Calculated properties

HSE06@PBE run on silver(I) carbonate (P2_1/m, No. 11), (001) surface, 9.8 Å thick layer finished: EA = 4.88 eV